formula & space group & theory & remark & E − E(I$\bar{4}$) [meV per atom] \\
\hline
LiH$_2$N & Fddd & r²SCAN+D3(BJ) & doubtful: it includes the strain energy of another functional's geometry & 1.35 \\
ZnGa2S4 & I-42m & PET-OMAD-S+D3(BJ) (machine-learned potential) & - & 4.47 \\